Computed values

Within LAK, orthorhombic Fe1 Nb1 Ti1 [Imma] is found to have a density of states within about 0.2 eV of the Fermi level of 0.834 states/eV per atom.